r2SCAN run on Si-doped BP (F-43m, 6.25% of B sites substituted, 2.7×10²¹ cm⁻³), periodic neutral impurities, r2SCAN lattice of the undoped host, spin-orbit coupling neglected (remark: the same calculation in HSE06 missed its lab check) finished: theoretical change in Eg on adding as many electrons to the undoped host in jellium = -0.020 eV, conductivity effective mass of the undoped host with an equal electron concentration in jellium = 0.443 m₀, bare plasma frequency ωp of the dopant-free host with equally many electrons in jellium = 2.89 eV
RPBE//rev-vdW-DF2 run on reaction Ni(CH2CHCH2)(Cp)* → Ni(CH2CHCH2)* + (Cp)* on Ni/Si-terminated NiSi(111) precovered with 1.9 (Cp) per nm², cell cross-section 1.54 nm^2 (remark: a lower path may have been missed) finished: intrinsic activation energy of the surface step, from the adsorbed reactant = 0.59 eV, TS energy vs. gas-phase reactant = 0.37 eV
PBEsol at r2SCAN's lattice run on β-Ga2O3 [C2/m], Si on Ga's site next to interstitial O, charge +1, at a 4-fold site of Ga and a 3-fold site of O, Cs symmetry, local vibrational mode: the 3rd highest of 5 (remark: its lab check passed, but had no case like this) finished: ω_harm = 912 1/cm
RPBE//r2SCAN+rVV10 run on bulk InF3 [R-3c], etch reaction InF3(s) + CF3COOH(g) → InF2(CF3COO)(g) + HF(g) (remark: only r2SCAN+rVV10 has a lab check's verdict) finished: overall energy of reaction per atom etched = 1.60 eV
PBEsol on HSE06 geometries run on zircon-type ZrSiO4, P-on-Si substitution, charge -2, spin 1/2, about C1 symmetry, nucleus: O with 1 P at 1.66 Å and 2 Zr at 2.10 to 2.22 Å, 1.66 Å from the atom with the most spin (remark: this charge is never the stable one) finished: isotropic hyperfine parameter a for ¹⁷O = -41.3 MHz, A_dip(¹⁷O) (A∥ = A_iso + 2A_dip) = -11.8 MHz, ¹⁷O quadrupole coupling constant = -2.92 MHz, Voronoi spin population of the atom = 0.086 electrons
binary-encounter-Bethe (BEB) theory on G0W0 levels//ωB97X-D3(BJ) run on gaseous TaCl3(OH), name: trichloro(hydroxo)tantalum (remark: not checked against measurements) finished: Maxwellian-averaged ionization rate coefficient at an electron temperature of 2 eV = 5.2e-16 m³/s, Maxwellian-averaged ionization rate coefficient at an electron temperature of 3 eV = 3.8e-15 m³/s, Maxwellian-averaged ionization rate coefficient at an electron temperature of 5 eV = 2.4e-14 m³/s, Maxwellian-averaged ionization rate coefficient at an electron temperature of 10 eV = 1.2e-13 m³/s
PBEsol on rescaled r2SCAN geometries run on Ru [P63/mmc, no. 194], Si_Ru-N_i pair, 96-site cell, 1.71 Å separation, no common host neighbours, N with 4 Ru neighbours (remark: not checked against measurements; the interaction reaches far, so further shells and periodic images may matter) finished: E_bind (> 0 attractive, < 0 repulsive) = 0.414 eV
optB88-vdW//rev-vdW-DF2 run on reaction AlH3(N(CH3)3)* → AlH3* + N(CH3)3* on Al-terminated Al3Ti(110) precovered with 6.4 I per nm², cell cross-section 1.4 nm^2 (remark: the same calculation in rev-vdW-DF2 missed its lab check on clean surfaces' barriers; the layer has a lower arrangement that the search missed; only an estimate, as no saddle converged; it binds differently on the clean surface) finished: TS energy shift, covered minus clean surface, gas-referenced = 0.57 eV
r2SCAN+rVV10 run on H-free a-SiO_xC_y with 9 at.% C (cell composition Si42C10O64), reaction Si-C + CH3OH → Si-OCH3 + H-C of one molecule with one Si-C bond, at one 1.94 Å bond picked for a low transition state, with the attacked Si bonded to 3 O and 1 C, and the leaving C to 4 Si at angles of 106°, 110° and 114° to the bond, in the product (remark: the glass is a bond-switching model) finished: distance between the attacked Si and the leaving C = 3.21 Å, distance from the molecule-derived O to the attacked Si site = 1.64 Å, distance between the O of the molecule and the transferred H = 2.30 Å, distance between the leaving C and the transferred H = 1.08 Å
ωB97M-V//r2SCAN+rVV10 run on (010) surface of YF3, ligand transfer F* + Sn(acac)2 → acac* + SnF(acac), which hands acac to a top Y atom (originally bonded to 8 F), 1.66 nm^2 surface supercell (remark: not checked against measurements) finished: energy of the deepest minimum found relative to the separated reactants = -1.82 eV, reaction energy from the most strongly bound state found to the separated products = 1.55 eV
B2GP-PLYP-D3(BJ)//ωB97X-D3(BJ) run on gas-phase dissociative electron attachment e⁻ + Hf(NMe2)3(OSiH3) → Hf(NMe2)2(OSiH3) + NMe2⁻ (remark: not checked against measurements) finished: thermochemical threshold at 0 K = 3.73 eV
r2SCAN-D4/SMD//B3LYP-D4 run on splitting of the Si–N linkage of Si(OSiH3)2(NH2)-NHSiH3 (a molecular model of silicon oxynitride) by the H2PO4⁻ anion in aqueous media, plus 3 explicit H2O, etchant conc. 1 M, proceeding associatively (remark: this method missed its lab check; the change with temperature is unreliable; probably overstates the barrier, as another protonated group would leave first; ωB97M-V's Si-N barriers are far below those from measured etch rates) finished: base-10 logarithm of the per-bond Eyring rate in s⁻¹ at 80 °C and an etchant concentration of 1 mol L⁻¹ = 6.0, base-10 logarithm of the per-bond Eyring rate in s⁻¹ at 160 °C and an etchant concentration of 1 mol L⁻¹ = 5.3
PBEsol ΔSCF on r2SCAN+rVV10 geometries run on OH/Si(111) (1 ML, atop), O atom (in Cl2MoO2; bonded to Mo, and to 2 Si of the surface) of reacted MoO2Cl2 (split into Cl2MoO (on O) and O (on Si)), at a coverage of 0.87/nm² (remark: its lab check passed, but had no case like this; an idealized termination; other products may be lower) finished: binding energy Eb of the oxygen 1s level with respect to the vacuum level of the surface without adsorbates (calibrated to one measured line) = 536.11 eV
HSE06 (partly with r2SCAN force constants) + T-matrix and Boltzmann transport run on c-BAs, Hf-on-B substitution, q = -1, off-site relaxation to a geometry resembling Hf_i + neighboring vacancy, w/o free-carrier scattering (remark: the same calculation in r2SCAN missed its lab check on dopants that give free carriers; may not be converged in the phonon mesh; rough, as it's largely extrapolated to long waves; rough, as its electronic state depends on the k-points; rough, as a distortion around the defect is nearly unstable) finished: phononic thermal conductivity at room temperature with 1 × 10²¹ defects per cubic centimetre = 13.8 W/(m K)
HSE06 run on N on O's site near the interface of SiO2 on Si3N4, 0.3 Å into the amorphous Si3N4 from interface 2, at a site bonded to 2 Si, Fermi level at the VBM of amorphous Si3N4, against N2 molecules and O2 molecules (remark: one site in one model; not checked against measurements) finished: formation energy for a defect charge of +1 = 4.53 eV, formation energy for a defect charge of 0 = 5.01 eV, formation energy for a defect charge of -1 = 6.48 eV
HSE06-D3(BJ)//r2SCAN+rVV10 run on Ge(001)-(2×1):Cl surface, apart from the reacting sites, reaction SnH4(g) → SnH3* + H* (dissociative adsorption) at the two atoms of one dimer (bare Ge and bare Ge), periodic surface cell, 2.56 nm² (remark: r2SCAN+rVV10 missed its lab check on barriers) finished: activation barrier relative to the adsorbed state = 0.24 eV, apparent activation energy (TS relative to the separated reactants) = -0.78 eV, reverse activation energy = 1.47 eV
DD-PBE0 on HSE06 geometries run on monoclinic HfO2, W-on-Hf substitution complexed with an O interstitial, charge +1, spin 1/2, about C1 symmetry, nucleus: W with 7 O at 1.87 to 2.29 Å, part of the defect, 3.72 Å from the atom with the most spin (remark: transition-metal guests' couplings missed their lab check; this charge is never the stable one; the PAW potential made test molecules' isotropic parts too large; the isotropic part lacks core polarization) finished: isotropic hyperfine parameter a for ¹⁸³W = -0.76 MHz
LAK with a full core hole on r2SCAN geometries run on amorphous In-Ga-O with In:Ga = 1:5, O atom (neighbours Ga at 1.86 Å (which has 4 O), Ga at 1.99 Å (4 O), In at 2.09 Å (6 O)), quenched, defect-free, sample ID 3, 1 eV broadening applied, energy calibrant: measured ZnO peak (remark: such values missed their lab check; a learned potential made the glass) finished: E_onset (O K-edge, σ = 0.25 Mb) = 531.96 eV, centroid energy of the O K-edge absorption spectrum between 528 and 548 eV = 538.47 eV, location of the 1st of 3 maxima in the O K-edge absorption cross-section = 533.8 eV, photon energy of O K-edge absorption peak 2 of 3 = 538.9 eV, position of the 3rd of 3 oxygen K-edge X-ray absorption peaks = 541.3 eV
DD-PBE0 on HSE06 geometries run on wurtzite GaN, Fe-on-Ga substitution complexed with the Be interstitial, charge +1, spin 2, about Cs symmetry, nucleus: Ga with 4 N at 1.92 to 1.96 Å, 2.98 Å from the atom with the most spin, mean of 2 alike (remark: the isotropic part lacks core polarization) finished: gallium-69 contact hyperfine constant = 9.77 MHz, anisotropic part (A∥ − a_iso)/2 of the ⁶⁹Ga hyperfine interaction = 0.90 MHz
HSE06 run on SiO2/Si0.25Ge0.75(001) stack (unstrained substrate), Ge atom (bonded to 1 Si at 2.50 Å and 2 Ge at 2.54 to 2.56 Å; 0.0 Å from the defect's centre; 0.1 Å into the Si0.25Ge0.75 from the interface) at a Ge dangling bond (backed by two Ge and one Si) (charge -1; 0.1 Å into the Si0.25Ge0.75 from the interface) in a stack (remark: one small model of the interface; the alloy is an ordered stand-in) finished: ground-state Ge partial charge from intrinsic atomic orbitals = -0.24 e
HSE06 run on regular Si-O bond near the interface of Si4O5N2 on Si(001), 1.4 Å into the amorphous Si4O5N2 from interface 1, total charge 0, reaction: among the atoms of Si-O + H2O, a step that breaks O-H and forms Si-O and O-H (remark: one path at one site in one model; a more direct path may be much lower; an end point may not be fully relaxed; not checked against measurements) finished: activation barrier in the forward direction = 1.94 eV, reverse activation energy = 1.02 eV
r2SCAN+rVV10 run on a shorted capacitor of wurtzite GaN (0001) between MoO2-ended SrMoO3(001) electrodes, 8 cation planes thick, cubic perovskite SrMoO3 strained to fit the film, abrupt single-domain model, planes counted from the interface that the polarization points away from (remark: not checked against measurements) finished: out-of-plane polar cation–anion displacement in cation layer 1 = 0.62 Å, out-of-plane polar cation–anion displacement in cation layer 2 = 0.61 Å, out-of-plane polar cation–anion displacement in cation layer 3 = 0.62 Å, out-of-plane polar cation–anion displacement in cation layer 4 = 0.62 Å, out-of-plane polar cation–anion displacement in cation layer 5 = 0.62 Å, out-of-plane polar cation–anion displacement in cation layer 6 = 0.62 Å
optB86b-vdW on r2SCAN geometries run on NbC [Fm-3m, no. 225], Au diffusing by the vacancy mechanism, occupying the C lattice site, associated with a missing C atom (remark: the same calculation in r2SCAN missed its lab check) finished: extrinsic diffusion activation energy (fixed vacancy concentration) = 3.32 eV
r2SCAN run on amorphous In-Ga-O with In:Ga = 1:1, O atom (bonded to 3 In and 1 Ga; 2.77 Å from the defect) at interstitial H (charge -1; as a hydroxyl; nearest metals Ga at 2.4 Å, In at 2.7 Å, In at 2.8 Å, Ga at 3.0 Å and Ga at 3.1 Å) (remark: such values missed their lab check; a learned potential made the glass; it may ionize in a larger cell; metals trap two of the electrons, and in HSE06 such forms are almost never as stable as charge +1) finished: NQCC C_Q for ¹⁷O = -1.58 MHz, quadrupole asymmetry parameter η = 0.47
r2SCAN run on amorphous oxide with a metal composition of In:Ga:Zn = 3:2:1, O atom (bonded to 2 In, 1 Ga and 1 Zn; to 3 In and 1 Ga without the defect; 2.39 Å from the defect) at interstitial H (charge -1; as H on metal; nearest metals In at 1.9 Å, In at 2.2 Å, In at 2.7 Å, In at 2.8 Å and Ga at 2.9 Å) (remark: not checked against measurements; a learned potential made the glass; usually not the lowest form at this charge; without the cell's charged background, about 0.2 eV higher per unit of positive charge; with the core hole its sign may differ) finished: initial-state chemical shift of the O 1s binding energy from its mean in the defect-free film = -0.34 eV, ΔEB(O 1s, initial state) with respect to the same site in the defect-free cell = -0.26 eV
r2SCAN run on monoclinic (P21/c) Hf0.5Zr0.5O2 with Sc on 9.38% of the cation sites and P on 9.38% of the cation sites, stress-free, one quasi-random Hf13Zr13Sc3P3O64 cell (remark: not checked against measurements) finished: energy above the polar orthorhombic phase (Pca2_1) = -96.9 meV per formula unit
r2SCAN+rVV10 run on Al in place of Si at the coincidence-lattice heterointerface of C54 TiSi2(001) and a graphene bilayer, substituting on the most compressed Si site, one solute atom per 0.59 nm², matched at 1:4 surface cells, rotated by 0.1°, graphene strained by -2.8% and -3.4%, with a the shortest axis and c the longest (remark: not checked against measurements; an idealized interface, with no sites tried inside the graphene) finished: solute segregation energy, referenced to a substitutional site in bulk TiSi2 (negative values favour segregation) = -0.16 eV
DD-RSH-CAM run on HfSiO4 [I41/amd], Fe on Si's site (remark: this method missed its lab check on levels) finished: ZPL energy for hole capture by the -2 charge state = 6.60 eV, structural relaxation energy after a defect of charge -2 captures a hole = 1.04 eV, ⟨ħω⟩ (h⁺ capture, initial q = -2) = 91 meV, lower bound to the Huang-Rhys S factor for hole capture at a centre in charge state -2 = 11.4, classical energy barrier for hole capture by multiphonon emission at charge -2 = 7.45 eV, emission maximum assuming radiative hole capture by a center of charge -2 = 5.56 eV
PBEsol run on C [Fd-3m], Ca on C's site, neutral (remark: rough, as its electronic state depends on the k-points; the force constants are rough; sensitive to a small gap between the defect's levels) finished: harmonic calcium–carbon stretch constant for the 2 closest carbon atoms = 25.0 eV/Å², Ca–C bond-stretching force constant k (3rd–4th closest C atoms) = 19.1 eV/Å²
rev-vdW-DF2//r2SCAN+rVV10 run on adsorbate-free GaAs(110), etch step (*As)(*Br)GaBr2 → the surface without it + GaBr3(g) (GaBr3 leaving; once the site has reacted with 3 Br2), supercell cross-section 1.35 nm² (remark: not checked against measurements; no saddle was found) finished: activation barrier = 1.01 eV
PBE0-D4//rev-vdW-DF2 run on solid Cr(C12H13)2 (C12H13 has SMILES Cc1cc2c(C)ccc(C)[c-]2c1), molecular solid, space group: P21/c, formula units per primitive cell: 6 (remark: the same calculation in rev-vdW-DF2 missed its lab check on differences between like compounds) finished: electronic sublimation energy (no vibrational corrections) = 114.7 kJ mol⁻¹, sublimation enthalpy at 298 K from the static energy with a −2RT correction = 109.8 kJ mol⁻¹, D4 vdW part of the vibrationless sublimation energy = 126.7 kJ mol⁻¹
rev-vdW-DF2 run on Cl on N's site beside Cl on N's site in free-standing monolayer h-BN (remark: a lower bound, as the guest's own compounds aren't counted; not checked against measurements) finished: formation energy of the neutral defect under B-rich conditions, with μ_Cl referenced to Cl2 gas = 2.36 eV, formation energy of the neutral defect under N-rich conditions, with μ_Cl referenced to Cl2 gas = 7.46 eV